Cr1 Pt1 Ru1 W1 (space group #47) by r2SCAN -> nearest-neighbour Cr–Pt distance 2.68 Å, nearest-neighbour W–Ru distance 2.68 Å
Tl2Cu(SeO4)2·6H2O Tutton's salt by r2SCAN shifted to the HSE06 gap -> n (λ = 589 nm, E at 46° to c) 1.63, refractive index along the b axis at 589 nm 1.64, index of refraction at 589 nm along a principal axis tilted 32° from a 1.65 [observed: refractive index = 1.6537 (monoclinic, single crystal, at 486 nm, least principal value)]
In3 Ru1 Sc2 (space group #194) by r2SCAN -> magnetization 0.061 T, spin polarization at the Fermi level 22 %
Y3Cu4Si2 (space group C2/m) by r2SCAN -> ⟨q_Bader⟩(Y) 1.73 e, ⟨q_Bader⟩(Cu) -0.75 e, ⟨q_Bader⟩(Si) -1.11 e
HfTiP2 (space group P-6m2) by r2SCAN -> nearest-neighbour Ti–P distance 2.45 Å, nearest-neighbour Hf–P distance 2.55 Å
F1 Ni1 Sb1 (space group #59) by r2SCAN -> Fermi-level DOS projected onto Ni 3d orbitals (per eV per Ni atom) 0.67, Fermi-level DOS projected onto Sb 5s orbitals (per eV per Sb atom) 0.062, Fermi-level DOS projected onto Sb 5p orbitals (per eV per Sb atom) 0.29, Fermi-level DOS projected onto F 2p orbitals (per eV per F atom) 0.060
Au1 Mo1 Pd2 (space group #160) by r2SCAN -> density of states at the Fermi energy including spin-orbit interaction 0.76 per eV per atom
Ac5 N6 Np1 (space group #12) by r2SCAN -> nearest-neighbour Np–N distance 2.29 Å, nearest-neighbour Ac–N distance 2.60 Å
Pd5 Rh1 Zr2 (space group #55) by r2SCAN -> Im ε_inter at ħω = 3 eV 23, Im ε_inter at ħω = 5 eV 8.8
Sr6Au5P (space group Immm) by r2SCAN -> ⟨q_Bader⟩(Sr) 1.38 e, ⟨q_Bader⟩(Au) -1.28 e, ⟨q_Bader⟩(P) -1.83 e
Ga3 Ir2 Sc2 (space group #12) by r2SCAN -> density of states at the Fermi energy including spin-orbit interaction 0.44 per eV per atom
Ba2 K3 S6 U1 (space group #12) by r2SCAN+rVV10 -> modulus of elasticity in shear 19.5 GPa, Young's modulus E 48.9 GPa, Poisson ratio 0.26, ρ 3.81 g/cm^3, bulk modulus −V(∂P/∂V) 32.4 GPa, universal elastic anisotropy index 0.36